uncovered (110) face of tungsten, C atom (bonded to 3 H and C; one of 4 alike) of intact adsorbed Si(OEt)4, coverage 0.88 × 10¹⁴ cm⁻²; r²SCAN on r²SCAN+rVV10 geometries (remark: partly dissociated, with a bond stretched by over 18%; at best metastable, as a reacted form is lower); atoms-in-molecules (AIM) charge on C in the ground state: 0.04 e; Bader charge of C with the core hole (hole charge included): -1.09 e; adsorbate Bader electron gain in the core-hole state (overstates charge transfer): 0.45; initial-state ΔBE(C 1s) range across like atoms (max − min): 0.28 eV
amorphous gallium-zinc oxide (5:1 Ga:Zn), Ga atom (bonded to 4 O; 3.21 Å from the defect) at interstitial H (charge -1; as a hydroxyl; nearest metals Ga at 2.3 Å, Ga at 2.4 Å, Ga at 2.6 Å, Ga at 2.7 Å and Zn at 3.1 Å); LAK on r²SCAN geometries (remark: such values missed their lab check; a learned potential made the glass; metals trap two of the electrons); ⁷¹Ga quadrupolar coupling constant C_Q: 23.9 MHz
reaction ZrCl4* + Al* → ZrCl3* + AlCl* on Al-terminated D023-ZrAl3(110); harmonic transition-state theory on RPBE//rev-vdW-DF2 (remark: the saddle is only one stage's, and another may be higher; the barrier may be too low, as DFT didn't follow the whole path; DFT didn't follow the whole path); log10(kf/s⁻¹) at 200 °C, per site at unit coverages: 2.1; log10(kf/s⁻¹) at 300 °C, per site at unit coverages: 3.9; log10(kf/s⁻¹) at 400 °C, per site at unit coverages: 5.2; base-10 logarithm of the per-site reverse rate constant in s⁻¹ at 300 °C and unit coverages: 8.0
N₂O on Cl/Ru(0001) at an Cl precoverage of 5.9 atoms/nm², surface cell area 1.02 nm²; RPBE//rev-vdW-DF2 (remark: the same calculation in rev-vdW-DF2 missed its lab check on clean surfaces); surface binding energy of the adsorbate, Eb (negative if bound): -0.16 eV
PtAl₂ (Fm-3m, No. 225), fluorite structure, equibiaxial tensile strain in the (110) plane, relaxed along the plane normal; r2SCAN meta-GGA (remark: not checked against measurements; approximate; only a few wavevectors were tested); critical true stress σc (phonon instability occurs first): 4.80 GPa; biaxial engineering strain at first instability: 3.6 %
4H-SiC, interstitial Pt atom (Ptᵢ), 4H polytype, charge 0, atom: C with 4 Si at 1.78 to 2.12 Å and 1 Pt at 2.02 Å, 2.0 Å from the defect; r2SCAN meta-GGA; QTAIM atomic charge of C in the ground state: -2.31 e; C Bader charge variation ΔQ with respect to the perfect lattice: 0.42 e
non-polar orthorhombic (Pbcn) Hf0.5Zr0.5O2 with Sc on 12.5% of the cation sites and W on 6.25% of the cation sites, stress-free, one quasi-random Hf13Zr13Sc4W2O64 cell; r²SCAN+rVV10; unit-cell volume per cation site: 36.40 Å³
amorphous 3:1:1 indium-gallium-zinc oxide, Zn atom (with a share of the trapped electrons; neighbours O at 1.98, 1.99 and 2.04 Å; nearest metal In at 2.57 Å; 1.54 Å from the defect) at an O vacancy (charge 0; the missing O was bonded to 2 In and 2 Zn; nearest metals Zn at 1.5 Å, In at 1.9 Å, In at 2.3 Å, Zn at 2.3 Å and Zn at 3.5 Å); r2SCAN meta-GGA (remark: not checked against measurements; a learned potential made the glass; it may ionize in a larger cell; with the core hole its sign may differ); initial-state Zn 1s binding energy relative to the average for zinc in the defect-free film: 0.80 eV; initial-state Zn 1s core-level binding energy shift relative to the same atom in the defect-free structure: 0.57 eV
F on O's site in amorphous In-Ga oxide (In:Ga = 1:2), at an O site originally bonded to Ga at 1.83 Å, In at 2.06 Å, In at 2.15 Å, Fermi level at the conduction band minimum, against ½F2 and ½O2; r2SCAN meta-GGA (remark: a learned potential made the glass; not checked against measurements; one site in one model; it settled at another place or with other bonds; includes a lasting rearrangement of the glass); E_form, charge state +1: -0.94 eV
Sn_W substitutional defect in amorphous Ru₄₆W₂₈N₂₆, arithmetic mean over sites; r2SCAN meta-GGA (remark: not checked against measurements; a learned potential made the glass; only 2 sites gave a value); substitution energy with bulk Sn and bulk W as reference states: 1.63 eV
inward diffusion of B at the Sc-terminated ScSi(010) surface, axes c < a < b, 1.7 B atoms/nm², from its most stable site on the surface to that up to 2.15 Å deep; rev-vdW-DF2 + harmonic transition-state theory (remark: not checked against measurements); rate constant at 200 °C expressed as log₁₀(k/s⁻¹): 6.5; rate constant at 300 °C expressed as log₁₀(k/s⁻¹): 7.5; rate constant at 400 °C expressed as log₁₀(k/s⁻¹): 8.2
HfZrO4 (Pc), C on O's site next to Y on Hf's site, an ordered alloy, in its lowest form at each charge; HSE06 hybrid DFT (remark: the pair may not be bound; the supercell may bias an open shell's anisotropy; not checked against measurements); ΔEf (q = -2, EF = E_VBM) at a hydrostatic volume change ΔV/V0 = -1.5%: 283 meV; ΔEf (q = -2, EF = E_VBM) at a hydrostatic volume change ΔV/V0 = +1.5%: -264 meV; E_form(ε_biax = -2%) − E_form(ε_biax = 0), (001) plane, q = -2, EF = EV: 436 meV; E_form(ε_biax = +2%) − E_form(ε_biax = 0), (001) plane, q = -2, EF = EV: -455 meV; change in defect formation energy at -1% strain under uniaxial stress along [100], charge state -2, Fermi level at the VBM: 31 meV; change in defect formation energy at +1% strain under uniaxial stress along [100], charge state -2, Fermi level at the VBM: -31 meV
amorphous In-Ga-Zn oxide (In:Ga:Zn = 1:4:1), In atom (bonded to 5 O; 3.48 Å from the defect) at interstitial H (charge -1; as a hydroxyl; nearest metals Zn at 2.3 Å, Ga at 2.3 Å, In at 2.5 Å, Ga at 2.8 Å and Ga at 3.0 Å); LAK on r²SCAN geometries (remark: such values missed their lab check, which had only other elements; a learned potential made the glass; metals trap two of the electrons, and in HSE06 such forms are almost never as stable as charge +1; the sign means little, as η is near 1); ¹¹⁵In NMR quadrupolar coupling parameter C_Q: -123 MHz
reaction Ir(cod)(Cp)* → Ir(cyclo[CCH2CH2CHCHCH2CH2CH])(Cp)* + H* on Ir(111) precovered with 1.2 (Cp) per nm², 1.61 nm² cell, cod: 1,5-cyclooctadiene; optB88-vdW//rev-vdW-DF2 (remark: the same calculation in rev-vdW-DF2 missed its lab check on clean surfaces' barriers; it binds differently on the clean surface); ETS(covered) − ETS(clean), both relative to the gas phase: 0.22 eV
Sc(H₃SiO₄)(OH)(H₂O)₄⁺ (aq), octahedral, singlet, ligand bound by 1 O, protonated at O ×3; ligand, in any protonation state: silicate; B3LYP-D4/C-PCM with no outer waters (remark: a structure keeps a stray imaginary mode); r(O–H) for the most positive H: 0.971 Å; ZPE correction: 409.8 kJ mol⁻¹; coordination number of Sc: 6
ZrSiO4 (I41/amd), F on O's site, net spin 0 μB at charge +1 and 1 μB at charge 0; r2SCAN meta-GGA (remark: one charge is never the lowest (negative U); this method missed its lab check); trap level Et − Ev (0/+): 4.99 eV; trap depth Ec − Et (0/+): 0.25 eV
θ-Al₂O₃, defect pair of a missing O atom and an interstitial H atom (v_O–Hᵢ), charge 0, spin 1/2, on the O site with 3 Al at a mean 1.79 Å, about Cs symmetry, nucleus: Al with 1 H at 1.72 Å and 5 O at 1.85 to 2.01 Å, 3.37 Å from the atom with the most spin; HSE06 hybrid DFT (remark: this charge is never the stable one); net spin within the atom's Voronoi cell: 0.056 electrons; Ns↑ − Ns↓ in the atom's PAW sphere: 0.026 electrons; p-orbital spin population in the atom's PAW sphere: 0.032 electrons; d-orbital spin population in the atom's PAW sphere: 0.011 electrons
m-HfO₂, defect pair of an In-on-Hf substitution and a Lu-on-Hf substitution (InHf–LuHf), net spin moment: 0 μB for charge 0, 1 μB for charge -1; HSE06 hybrid DFT (remark: one charge is never the lowest (negative U)); offset ΔQ of the potential energy curve minima for charge states 0 and -1: 6.33 amu^½ Å; largest shift in atomic position between the relaxed 0 and -1 charge states: 0.98 Å
luzonite Ga₀.₇₅Al₀.₂₅As (P-43m, No. 215), interstitial W atom (Wᵢ), chemically ordered alloy; DD-RSH-CAM (remark: a lower state may be missing; a further charge may be stable; a charge may not be stable; this method missed its lab check); max. stable charge state q: 3 e
C (Fd-3m, No. 227), defect pair of substitutional Al and the vacancy (AlC–VC), charge +1, atom: C with 4 C at 1.51 to 1.55 Å, 2.7 Å from the defect; PBEsol ΔSCF on r²SCAN geometries (remark: such values missed their lab check; one k-point can split like atoms by about 0.3 eV; less sure, as charge may have moved towards the hole); C 1s core-level shift (CLS) referenced to the ideal bulk crystal: 0.54 eV
gas-phase TS for protolytic formation of SiH₄ from SiH₃OCH₃ and H₂ with release of CH₃OH, singlet reaction channel; ωB97X-D3(BJ); length of the breaking Si–O bond: 1.85 Å; MBO of the breaking Si–O bond: 0.62; breaking H-H bond distance: 1.16 Å; Mayer BO (H-H, breaking): 0.36; Si···H separation in the nascent bond: 1.77 Å; Mayer bond order of the developing silicon–hydrogen bond: 0.57
amorphous In-Zn oxide (In:Zn = 2:1), In atom (bonded to 6 O; 3.83 Å from the defect) at interstitial H (charge -1; as a hydroxyl; nearest metals Zn at 2.1 Å, Zn at 2.4 Å, In at 2.7 Å, In at 2.8 Å and In at 2.9 Å); LAK on r²SCAN geometries (remark: such values missed their lab check, which had only other elements; a learned potential made the glass; it may ionize in a larger cell; metals trap two of the electrons, and in HSE06 such forms are almost never as stable as charge +1); ¹¹⁵In NMR quadrupolar coupling parameter C_Q: 123 MHz
Si₀.₅Ge₀.₅(100)-2×1 with one H saturating the dangling bond of each dimer atom, etch step H2O2(g) → H2O (near the surface, with no covalent bond to it) + O (on a further Ge and its neighbour Ge), with the surface's Ge-Ge and Ge-Ge parted (the first reaction of H2O2 near the Ge-Ge back bond of (*Ge)(*Si)(*SiH)GeH), near the site: one Ge that starts bonded to Si at 2.38, Ge at 2.44, Ge at 2.44 and Ge at 2.46 Å, 1.22 nm² cell; r²SCAN+rVV10 (remark: one random arrangement of the alloy); dipole change Δμ per cell along the outward surface normal (TS minus starting surface): -0.14 e Å; Hirshfeld charge of the reacting Ge in the TS: 0.05 e; outward supercell dipole with surface-bound products minus that of the starting surface: -0.32 e Å
the gas-phase protolysis SiH3N(CH3)2 + CH3SH → SiH2(N(CH3)2)(SCH3) + H2; PW6B95-D3(BJ)//ωB97X-D3(BJ) (remark: the same calculation in ωB97M-V missed its lab check on activation energies); 298 K activation enthalpy for the singlet channel measured from the separated-reactant asymptote: 147.9 kJ mol⁻¹